Calculated properties

Al migration by the interstitial mechanism in SnO2 (rutile, charge +3) was studied in RPA+ on HSE06's orbitals (remark: this method missed its lab check), where its Em along [0 0 1] equals 0.23 eV.
V(O)-mediated F(O) diffusion in HfSiO4 (zircon-type, triply positive) was studied in DFT-HSE06 (remark: The guest and the vacancy have formal charges of one sign, so they may repel, and be kept together only by the definition; The r2SCAN search in 324 sites also met a path whose top is at only about 1.7 eV; this method missed its lab check), where its activation energy for 3D migration equals 2.53 eV.
Within DFT-HSE06, carbon diffusing interstitially in AlN (doubly negative) (remark: In r2SCAN a form with the displaced host atom further from the guest, or the host further rearranged, lies up to 0.1 eV below the lowest compact form) is found to have a migration barrier for 3D diffusion of 1.90 eV.
Within DFT-HSE06, carbon diffusing interstitially in Si3N4 in P63/m (β-phase, doubly negative) is found to have an Em along [0 0 1] of 1.87 eV.